Formula & Case & Theory & Remark & net Bader charge of the nickel atom in the ground state [e] & Bader charge on core-ionised Ni, counting the hole's positive charge [e] \\
\hline
bare NiAl(110) & surface Ni atom (bonded to 6 Al and 4 Ni, and to Ge of the adsorbate; 0.1 Å below the adsorbate-free surface's top heavy atom) beside reacted GeCl4 (split into Cl3Ge (on Al and Ni) and Cl (on Al and Ni)), coverage 1.08 per nm² & r2SCAN on r2SCAN+rVV10 geometries & other products may be lower & -1.75 & -0.96 \\
clean NiSi(010) surface (indexed in Pnma with b as the shortest axis) & surface Ni atom (bonded to 4 Si, and to 2 C of the adsorbate; 0.2 Å above the adsorbate-free surface's top heavy atom) beside intact adsorbed CoCp(CO)2, adsorbate coverage of 0.89 per nm² & r2SCAN on r2SCAN+rVV10 geometries & the thin slab distorts; the surface is metastable, as it has a lower form; partly dissociated, with a bond stretched by over 18%; a bond of the surface opens & -0.31 & 0.04 \\